Calculated properties

When the band of the O-H stretch of weakly hydrogen-bonded OH bonded to Si (the lower in wavenumber of 2 such; one mode per cell) at the reacting site after the step O-SiMe3* + MoO2Cl2 → O-MoO2Cl* + SiMe3Cl (earlier: SiMe3(NMe2) binds at O-H and loses NMe2 as HNMe2) on Q³ α-cristobalite SiO2(101) surface (4.9 SiOH nm⁻²) (1.6 nm² supercell) is calculated with rev-vdW-DF2 (remark: not checked against measurements; the product may have lower forms), the IR band intensity per simulation cell (electric field along the surface normal) is 2.6 km/mol.